With r²SCAN, we obtain for Ta2Hf6BaSb4S24 in C2/m a density ρ of 4.37 g/cm^3, an energy relative to the most stable decomposition products of 30 meV per atom and a cohesive energy of 4.99 eV per atom.
With r²SCAN, we obtain for TaNaO2 in P63/mmc a net magnetic moment μ of 0.00 μB/atom.
With r²SCAN, we obtain for the (111) face of Sn8Ir3Ru in Pm-3m a work function Φ of 4.48 eV.
Calculations on BeCaSi2S6 in P1 with r²SCAN+rVV10 yield a density ρ of 2.43 g/cm^3, an energy relative to the most stable decomposition products of 87 meV per atom and a cohesive energy of 4.54 eV per atom.
Calculations on Nb4Ti2N3Cl4F2 in C2/m with r²SCAN+D4 yield a density ρ of 5.24 g/cm^3 and a total density of states (TDOS) at EF of 0.295 per eV per atom.
With r²SCAN, we obtain for the (110) surface of Zn15SnS16 in I-43m a surface energy per unit area of 0.35 J/m^2.
With r²SCAN+U, we obtain for IrNiBa2O6 in P-6m2 a V/N of 14.1 A^3/atom.
Calculations on AlZn2CuP8 in P21/c with r²SCAN+rVV10 yield a weighted surface energy of the Wulff shape of 0.89 J/m^2, a proportion of the equilibrium particle surface occupied by the dominant facet type of 42 %, a flatness of the crystal's equilibrium form of 1.1, a particle elongation (Gibbs–Wulff construction) of 1.01, a particle sphericity from the Wulff construction of 0.91 and an energy of formation of a 5 nm nanocrystal of -0.160 eV per atom.
Calculations on Ni6FeSi in Fm-3m with r²SCAN yield a net magnetic moment μ of 0.76 μB/atom.
With HSE06, we obtain for WInO4F in C2/c a computed bandgap of 5.53 eV.
Calculations on Ba2TeS in R-3m with HSE06 yield a computed direct gap Eg^dir of 2.70 eV and a computed band gap with SOC of 2.07 eV.
Calculations on tungsten disulfide in P-62c with HSE06 yield a computed bandgap of 1.81 eV. As measured, WS2 (phase not stated) has a band gap of 1.35 eV (indirect, n-type).
With r²SCAN+U, we obtain for the (10-1) face of Ge2V2O7 in C2/c a surface energy per unit area of 0.78 J/m^2.
Calculations on HfSi5N8 in Pnma with HSE06 yield a V/N of 11.1 A^3/atom.
With the study of a defect in HSE06 (with r²SCAN's lattice and size correction), we obtain for an O monovacancy in Al3Sr4Ba2Sb3O18 in P-3m1 an EC − ED (HSE06) of 1.67 eV and a ΔE between deepest V_anion level and nearest band edge (HSE06) of 1.67 eV.
With r²SCAN, we obtain for the (11-20) surface of Hf2TiMo3C6 in P63/mcm a surface energy per unit area of 2.90 J/m^2.
With r²SCAN+rVV10, we obtain for La2BaGeS2 in P-3m1 a V/N of 29.6 A^3/atom.
Calculations on the (001) face of FeNiSr4Ge2O12 in P4/mmm with r²SCAN yield a surface energy per unit area of 1.12 J/m^2.
With r²SCAN+U, we obtain for MgMnO2 in R-3m a computed direct gap Eg^dir of 2.75 eV.
With r²SCAN, we obtain for Sn22GdSbO48 in Cmm2 (remark: the magnetic order is undecided) a net magnetic moment μ of 0.10 μB/atom.
Calculations on InNi7Ag23KF48 in P-1 with r²SCAN+U yield an E_form of -1.64 eV per atom.
With HSE06, we obtain for ErY2CuO6 in P-1 (remark: 4f levels left out) a computed direct gap Eg^dir of 2.50 eV.
Calculations on TaAsO4 in Pna21 with HSE06 yield a computed bandgap of 4.49 eV.
With r²SCAN, we obtain for AcLuGdO3N in Pnma a net magnetic moment μ of 0.00 μB/atom.
Calculations on Co2Fe7 in P-3m1 with r²SCAN yield a modulus of rigidity of 99 GPa and a Young modulus of 255 GPa.
Calculations on Ni12P5 in I4/m with r²SCAN yield a density ρ of 7.80 g/cm^3, an energy relative to the most stable decomposition products of -2 meV per atom, a cohesive energy of 4.75 eV per atom and a total density of states (TDOS) at EF of 0.55 per eV per atom. In the lab, it shows a density of 7.64 g/cm³ (X-ray).
With r²SCAN+rVV10, we obtain for In2Mn3Cl8 in C2/m a density ρ of 3.42 g/cm^3, an energy relative to the most stable decomposition products of 28 meV per atom and a cohesive energy of 3.46 eV per atom.
With r²SCAN, we obtain for the (100) surface of Ru2IrPt2Au2 in Pnma a DFT-r2SCAN adsorption energy of atomic fluorine of 1.33 eV.
Calculations on manganese tribromide in Fddd with r²SCAN+rVV10 yield an E_form of -0.93 eV per atom.
Calculations on Bi4SnTe7 in P-3m1 with rev-vdW-DF2 yield a particle elongation (Gibbs–Wulff construction) of 1, a flatness of the crystal's equilibrium form of 2.38, a proportion of the equilibrium particle surface occupied by the dominant facet type of 45 %, a weighted surface energy of the Wulff shape of 0.31 J/m^2, an energy of formation of a 5 nm nanocrystal of -0.143 eV per atom and a particle sphericity from the Wulff construction of 0.82.
Calculations on LiSn2O6H3 in Pnma with HSE06 yield a computed direct gap Eg^dir of 4.76 eV.
With r²SCAN, we obtain for CuYLi2P2 in P3m1 an E_form of -1.05 eV per atom.